Computed values

1. 4H-carborundum, lanthanum at an interstitial site (La_{i}), in the lowest form on its migration path: GGA-PBEsol (remark: not checked against measurements) lowest principal value of the elastic dipole (positive if it expands the crystal) (charge +3, Fermi level at the valence band top) 18.5 eV, middle principal value of the elastic dipole (positive if it expands the crystal) (charge +3, Fermi level at the valence band top) 43.2 eV, highest principal value of the elastic dipole (positive if it expands the crystal) (charge +3, Fermi level at the valence band top) 45.8 eV
2. α-gallium mononitride, germanium–vacancy complex (GeGa–VGa), in its lowest form at each charge: r²SCAN (remark: not checked against measurements) lowest principal value of the elastic dipole (positive if it expands the crystal) (charge 0) -0.4 eV, middle principal value of the elastic dipole (positive if it expands the crystal) (charge 0) -0.2 eV, highest principal value of the elastic dipole (positive if it expands the crystal) (charge 0) 3.4 eV
3. monoclinic hafnium dioxide (space group #14), arsenic substituting for hafnium (AsHf), in its lowest form at each charge: HSE (remark: not checked against measurements) lowest principal value of the elastic dipole (positive if it expands the crystal) (charge -1, Fermi level at the valence band top) 3.7 eV, middle principal value of the elastic dipole (positive if it expands the crystal) (charge -1, Fermi level at the valence band top) 6.4 eV, highest principal value of the elastic dipole (positive if it expands the crystal) (charge -1, Fermi level at the valence band top) 11.6 eV
4. α-aluminium oxide, nitrogen–copper complex (N_{O}–Cu_{i}), in its lowest form at each charge: HSE (remark: the supercell may bias an open shell's anisotropy; not checked against measurements) lowest principal value of the elastic dipole (positive if it expands the crystal) (charge +1, Fermi level at the valence band top) 9.3 eV, middle principal value of the elastic dipole (positive if it expands the crystal) (charge +1, Fermi level at the valence band top) 13.6 eV, highest principal value of the elastic dipole (positive if it expands the crystal) (charge +1, Fermi level at the valence band top) 33.2 eV
5. bixbyite indium sesquioxide (space group #206), nitrogen–vacancy complex (NO–VIn), in its lowest form at each charge: r²SCAN (remark: not checked against measurements) lowest principal value of the elastic dipole (positive if it expands the crystal) (charge +4, Fermi level at the valence band top) 8.5 eV, middle principal value of the elastic dipole (positive if it expands the crystal) (charge +4, Fermi level at the valence band top) 14.5 eV, highest principal value of the elastic dipole (positive if it expands the crystal) (charge +4, Fermi level at the valence band top) 18.3 eV
6. low quartz (silicon(IV) oxide), aluminum at an interstitial site (Al_{i}), in the lowest form on its migration path: GGA-PBEsol (remark: a rival form or path lies close; not checked against measurements) lowest principal value of the elastic dipole (positive if it expands the crystal) (charge +3, Fermi level at the valence band top) -3.2 eV, middle principal value of the elastic dipole (positive if it expands the crystal) (charge +3, Fermi level at the valence band top) -1.1 eV, highest principal value of the elastic dipole (positive if it expands the crystal) (charge +3, Fermi level at the valence band top) -0.5 eV
7. θ-copper dialuminide (space group #140), germanium substituting for copper (GeCu): r²SCAN (remark: not checked against measurements) lowest principal value of the elastic dipole (positive if it expands the crystal) 4.3 eV, middle principal value of the elastic dipole (positive if it expands the crystal) 4.3 eV, highest principal value of the elastic dipole (positive if it expands the crystal) 8.7 eV
8. monoclinic zirconium oxide (space group #14), lanthanum substituting for zirconium (LaZr), in its lowest form at each charge: r²SCAN (remark: not checked against measurements) lowest principal value of the elastic dipole (positive if it expands the crystal) (charge -1, Fermi level at the valence band top) 11.0 eV, middle principal value of the elastic dipole (positive if it expands the crystal) (charge -1, Fermi level at the valence band top) 18.4 eV, highest principal value of the elastic dipole (positive if it expands the crystal) (charge -1, Fermi level at the valence band top) 23.1 eV